With DFT-r2SCAN, we obtain for Ir₄CoLa₂As₃ (P4̄m2) a magnetisation μ_0M of 0.16 T and a degree of spin polarisation at the Fermi energy of -24 %.
With DFT-r2SCAN, we obtain for MgRh₃S₆O₂₄ (R3) a magnetisation μ_0M of 0.027 T and a degree of spin polarisation at the Fermi energy of -98 %.
Calculations on Ag₂PO₄ (P2₁/m) with DFT-r2SCAN yield a magnetisation μ_0M of 0.11 T and a degree of spin polarisation at the Fermi energy of -84 %.
Calculations on Fe₅Sc₂C₄ (Fmmm) with DFT-r2SCAN yield a magnetisation μ_0M of 0.38 T and a degree of spin polarisation at the Fermi energy of -7 %.
With r2SCAN+rVV10, we obtain for PdNiBa₂Sb₂ (P6̄m2) a magnetisation μ_0M of 0.036 T and a degree of spin polarisation at the Fermi energy of -48 %.
Calculations on Np₂UK₂S₆ (C2/m) with r2SCAN+rVV10 yield a magnetisation μ_0M of 0.073 T.
With r2SCAN+rVV10, we obtain for Ba₈Se₃S₄ (C2/m) a magnetisation μ_0M of 0.020 T and a degree of spin polarisation at the Fermi energy of -24 %.
Calculations on CdRh₄Gd (F4̄3m) with DFT-r2SCAN yield a magnetisation μ_0M of 0.80 T and a degree of spin polarisation at the Fermi energy of 20 %.
With DFT-r2SCAN, we obtain for AuGd₂Ge (Amm2) a magnetisation μ_0M of 1.76 T and a degree of spin polarisation at the Fermi energy of 59 %.
With DFT-r2SCAN, we obtain for Fe₅Nb (F4̄3m) a magnetisation μ_0M of 1.74 T and a degree of spin polarisation at the Fermi energy of -23 %.
Calculations on V₄CP₂ (P6̄2m) with DFT-r2SCAN yield a magnetisation μ_0M of 0.033 T and a degree of spin polarisation at the Fermi energy of 8 %.
With r2SCAN+U, we obtain for Tl2PbNp3O12 (C2/m) a magnetisation μ_0M of 0.038 T.
With DFT-r2SCAN, we obtain for Zn₂CuNi₅ (Pbam) a magnetisation μ_0M of 0.28 T and a degree of spin polarisation at the Fermi energy of -64 %.
With r2SCAN+U, we obtain for NpLi₂NaBr₆ (R3) a magnetisation μ_0M of 0.16 T.
With DFT-r2SCAN, we obtain for ZnNi₁₄Nb (P4/mmm) a magnetisation μ_0M of 0.46 T and a degree of spin polarisation at the Fermi energy of -71 %.
Calculations on Rh₅NiV₂ (I4/mmm) with DFT-r2SCAN yield a magnetisation μ_0M of 0.081 T and a degree of spin polarisation at the Fermi energy of 1 %.
Calculations on PtHgAsO₆ (P3̄1c) with DFT-r2SCAN yield a magnetisation μ_0M of 0.11 T and a degree of spin polarisation at the Fermi energy of -39 %.
Calculations on Pt₈Ni₂Cr (C2/m) with DFT-r2SCAN yield a magnetisation μ_0M of 0.016 T and a degree of spin polarisation at the Fermi energy of -38 %.
With r2SCAN+U, we obtain for ZrUAcO₆ (P3̄1c) a magnetisation μ_0M of 0.079 T.
Calculations on V₆O₇F₅ (C2) with r2SCAN+U yield a magnetisation μ_0M of 0.66 T and a degree of spin polarisation at the Fermi energy of 100 %.
With r2SCAN+rVV10, we obtain for NpSrTl₂Br₈ (P2/m) a magnetisation μ_0M of 0.077 T.
Calculations on Pd₂IrLa₈ (C2/m) with DFT-r2SCAN yield a magnetisation μ_0M of 0.044 T and a degree of spin polarisation at the Fermi energy of 7 %.
With DFT-r2SCAN, we obtain for SnSc₈Sb₅ (I4̄) a magnetisation μ_0M of 0.18 T and a degree of spin polarisation at the Fermi energy of 91 %.
With r2SCAN+U, we obtain for RbPuO₆Se (P1) a magnetisation μ_0M of 0.066 T.
Calculations on GaRhCoNb (F4̄3m) with DFT-r2SCAN yield a magnetisation μ_0M of 0.41 T and a degree of spin polarisation at the Fermi energy of 100 %.
With DFT-r2SCAN, we obtain for Ni₁₆Mn₃Cr₃Si₇ (R3m) a magnetisation μ_0M of 0.32 T and a degree of spin polarisation at the Fermi energy of -3 %.
Calculations on C₂₆H₂₄Br₂CoN₄O₈ (P1̄) with r2SCAN+rVV10 yield a magnetisation μ_0M of 0.052 T.
Calculations on rhombohedral Cr2Se3 (R-3) with DFT-r2SCAN yield a magnetisation μ_0M of 0.68 T and a degree of spin polarisation at the Fermi energy of 100 %.
With DFT-r2SCAN, we obtain for MnVYGe₂ (I4̄m2) a magnetisation μ_0M of 0.11 T and a degree of spin polarisation at the Fermi energy of -55 %.
With DFT-r2SCAN, we obtain for IrSrF₆ (P1̄) a magnetisation μ_0M of 0.11 T.
Calculations on BiPaV2O8 (I-4m2) with DFT-r2SCAN yield a magnetisation μ_0M of 0.14 T and a degree of spin polarisation at the Fermi energy of 99 %.
With DFT-r2SCAN, we obtain for V₄Cr₂Se₉ (C2/c) a magnetisation μ_0M of 0.54 T and a degree of spin polarisation at the Fermi energy of 99 %.